Calculated properties

With N12, we obtain for BaCa3Ge8 (R32, No. 155) a volume of 24.2 Å³ per atom.
Calculations on LuRhH6 (R-3m, No. 166) with GGA-PBEsol yield a formation energy of -0.41 eV per atom.
Calculations on GaAlB2Sb4 (Cm) with r²SCAN yield a mean distance from the Sb site to its first shell of neighbours of 2.338 Å.
Calculations on NaTi2BiO6 (R3) with RPA@r2SCAN yield a formation energy of -2.59 eV per atom.
With HSE, we obtain for BaGe2Br6 (C2/m, No. 12) a theoretical smallest direct gap of 3.372 eV.
Calculations on Sc2Te (I4/mmm, No. 139) (+3% biaxial strain in the (001) plane, other dimensions held) with HSE yield a density of states within about 0.2 eV of the Fermi level of 0.842 states/eV per atom, an energy relative to the unstrained cell of 21.11 meV/atom and a mean in-plane stress, positive in tension of 4.599 GPa.
With r²SCAN, we obtain for CsO2Cl (Cmcm, No. 63) a lowest optical phonon at the zone centre (negative if imaginary) of 25.18 cm⁻¹, a mean electronic relative permittivity of 2.503 and a long-wavelength refractive index (mean over directions) of 1.582.
Calculations on KRbBi2S4 (C2, No. 5) with HSE yield a volume of 32.7 Å³ per atom.
With LDA, we obtain for Rh (Im-3m, No. 229) a density of states within about 0.2 eV of the Fermi level of 2.385 states/eV per atom, a mean Fermi velocity of 2.924 10⁵ m/s, a largest spin moment on one atom of 0.000 μB, an energy relative to the fcc structure of 405.0 meV/atom and a spin polarisation near the Fermi level of -19.29 %.
Calculations on Ru2NiPdP2 (P-4m2, No. 115) with LAK yield a theoretical band gap of 0.00 eV.
With r2SCAN+D3(BJ), we obtain for Fr2KLaI6 (Fm-3m) a volume of 53.1 Å³ per atom.
Calculations on Hf4RhZn (P4/mmm) with PET-MAD-S 1.6 (machine-learned potential) yield a lowest optical phonon at the zone centre (negative if imaginary) of 60.66 cm⁻¹.